DFT results

r2SCAN+SOC predicts that valence-band holes in sodium trichloride [#62] (remark: The holes are so heavy that they may hop rather than move in bands, which the calculation assumes) has a 300 K Seebeck coefficient when doped to 1e+18 carriers per cubic centimeter of 746 μV K⁻¹, a 300 K Seebeck coefficient when doped to 1e+19 carriers per cubic centimeter of 547 μV K⁻¹, a 300 K Seebeck coefficient when doped to 1e+20 carriers per cubic centimeter of 350 μV K⁻¹ and a 300 K Seebeck coefficient when doped to 1e+21 carriers per cubic centimeter of 164 μV K⁻¹.
r2SCAN+SOC gives CB electrons in Dy2B4C [#71] (remark: The undoped crystal's own electrons and holes change the coefficient by 10 μV/K or more up to 10²¹ per cm³ at 300 K, up to 10²¹ at 600 K and up to 10²¹ at 900 K, and the second set's often at heavier doping and lower temperature too. Those values hang on the overlap, and on giving electrons and holes the same relaxation time. r2SCAN can close a real gap) a 300 K Seebeck coefficient when doped to 1e+18 carriers per cubic centimeter of -4 μV K⁻¹, a 300 K Seebeck coefficient when doped to 1e+19 carriers per cubic centimeter of -4 μV K⁻¹, a 300 K Seebeck coefficient when doped to 1e+20 carriers per cubic centimeter of -4 μV K⁻¹ and a 300 K Seebeck coefficient when doped to 1e+21 carriers per cubic centimeter of -3 μV K⁻¹.